First-principles data

r²SCAN run on La2SeSF2 [P4mm] finished: isochoric specific heat at 298 K = 0.327 J/(g K)
r²SCAN run on SrAg2V4O12 [P4/nbm] finished: isochoric specific heat at 298 K = 0.511 J/(g K)